With DFT (PBE), we obtain for B4P3N (Pm-3m, No. 221) a bulk modulus of 182 GPa. Calculations on a neutral phosphorus-site vacancy (VP) (next to 1 Al and 3 Ga) in Ga3Al2InN3P3 (P31m, No. 157) (36-site supercell, all Δμ = 0 relative to the elemental phases) with PET-OMAD-S (machine-learned potential) yield an energy of formation of 0.94 eV. With DFT (PBEsol), we obtain for the Cd3HgTe4(0 1 0) surface (Cm, No. 8) (9.2 Å thick film) a surface energy σ of 0.20 J/m². With r2SCAN meta-GGA, we obtain for the AlN(10-10) surface (16.2 Å thick film) a mean nearest-neighbour (NN) spacing of 1.852 Å, an extent of the slab's atomic coordinates along the surface normal of 14.24 Å and a closest atom–atom distance of 1.761 Å. With r2SCAN meta-GGA, we obtain for the TiRhCoAl(1 1 0) surface (P4mm, No. 99) (8.5 Å thick film) (remark: doubtful: it includes the strain energy of another functional's geometry) a surface energy σ of 1.75 J/m². With DFT (PBE), we obtain for the WMo(0 1 0) surface (Cmmm, No. 65) (6.7 Å thick film) a surface energy σ of 3.10 J/m². Calculations on the (001) surface of WTiO4 (P21/c) (9.9 Å film) with DFT (PBE) yield a surface energy σ of 0.73 J/m². Calculations on a neutral Ge vacancy (site 3 of 5) in SnSi4Ge5 (Cm) (30-atom cell) with rev-vdW-DF2 yield an electronic DOS in a window of about ±0.4 eV centered on the Fermi energy of 0.207 states/eV per atom.